First-principles data

low-density amorphous structure of InGaZnO4 at 5.24 grams per cubic centimetre, O atom (neighbours Ga at 1.82 Å (which has 3 O), Zn at 1.92 Å (4 O), In at 2.24 Å (6 O); 1.96 Å from the defect) at an O vacancy (charge +1; the missing O was bonded to 1 Ga and 2 Zn; nearest metals Ga at 1.5 Å, Zn at 1.8 Å, Zn at 2.1 Å, Zn at 3.4 Å and Ga at 3.6 Å) by HSE06 on r2SCAN geometries (remark: not checked against measurements; a learned potential made the glass; this form is never the stable one in HSE06) → isotropic ¹⁷O hyperfine coupling -48.8 MHz, principal ¹⁷O hyperfine value (smallest in size) -35.6 MHz, principal ¹⁷O hyperfine value (middle in size) -36.2 MHz, principal ¹⁷O hyperfine value (largest in size) -74.7 MHz